Task: estimate the r2SCAN+rVV10 result for a single rhenium atom on the (100) face of copper (remark: functionals disagree on its spin).
Answer: shortest distance to an Cu atom at the most stable adsorption site 2.48 Å, vertical adatom height in the most favourable adsorption site, referenced to the clean surface's outermost atom 1.73 Å, q_Bader at the most stable adsorption site 0.06 e and absolute value of the Hirshfeld-projected spin moment on the adatom, most stable site 3.64 Bohr magnetons